Calculated properties

Substitutional Ni on the W site (Ni<sub>W</sub>) in tungsten monocarbide (P-6m2, No. 187) was studied in RPBE on r2SCAN geometries (remark: not checked against measurements), where its solution energy (against bulk Ni and bulk W) equals 3.26 eV.

Within B3LYP-D4/C-PCM, the first transition state for Si–O bond cleavage in Si(OSiH<sub>3</sub>)<sub>2</sub>F-OSiH<sub>3</sub> (SiO<sub>2</sub> cluster model) by HCl in water (3 further explicit waters, etchant at 1 mol/L, its parts already together, associative path; at this point: Si-Cl forms) is found to have a Si-O distance (bond to the leaving group) of 1.652 Å, a magnitude of the imaginary frequency of 108 cm-1, a Si-Cl distance (forming bond) of 2.511 Å and an angle between the forming bond and the bond to the leaving group of 85 degrees.

Within ωB97X-D3(BJ), the gas-phase oxidative addition RhCp(CO) + HI → RhHCpI(CO) is found to have a Hirshfeld charge on the Rh in the first reactant of 0.22 e, a I-H distance (reacting bond in the second reactant) of 1.61 Å, a I-H Mayer bond order (reacting bond in the second reactant) of 0.99 and a Hirshfeld charge on the I in the second reactant of -0.06 e.

Ca substituting for Al at the (10-14) twin boundary in corundum Al2O3 (substituting for Al 0.2 Å from the boundary plane, charge -1, one solute atom per 0.67 nm²) was studied in r2SCAN meta-GGA (remark: not checked against measurements; no finite-size charge correction; the two grains differ in potential), where its segregation energy from a substitutional site in bulk Al2O3 (negative if bound) equals -1.61 eV.

Within RPBE//r2SCAN+rVV10, the removal of one surface atom as CuI(g) on initially bare Cu(111), after adsorbing 1.5 I per nm² (0.66 nm² cell) (remark: not checked against measurements; an upper bound) is found to have a removal energy (at the easiest site found, with any ligands taken from the surface) of 3.08 eV.

the gas-phase electron-impact dissociative ionization e + SeCl<sub>4</sub> → SeCl<sub>3</sub>⁺ + Cl + 2e was studied in CCSD(T)//ωB97X-D3(BJ) (remark: not checked against measurements), where its thermochemical threshold energy at 0 K equals 9.87 eV.

Within r2SCAN meta-GGA, a Ga atom (bonded to 4 O; 3.53 Å from the defect) at interstitial H (charge +1; as a hydroxyl; nearest metals Ga at 2.5 Å, In at 2.8 Å, In at 2.9 Å, In at 3.0 Å and In at 3.0 Å) in amorphous InGaZnO4 of low density (4.75 g/cm³) (remark: not checked against measurements; a learned potential made the glass; includes a lasting rearrangement of the glass; without the cell's charged background, about 0.2 eV higher per unit of positive charge; with the core hole its sign may differ) is found to have an initial-state Ga 1s binding-energy shift (relative to its element's mean in the defect-free film) of 0.09 eV and an initial-state Ga 1s binding-energy shift (relative to the same atom without the defect) of 0.01 eV.

Within ωB97X-D3(BJ), the transition state of the gas-phase protolysis Si(CH3)3(N(CH3)2) + CH3OH → Si(CH3)3(OCH3) + HN(CH3)2 (singlet path) is found to have a H-N distance (forming bond) of 1.16 Å and a H-N Mayer bond order (forming bond) of 0.60.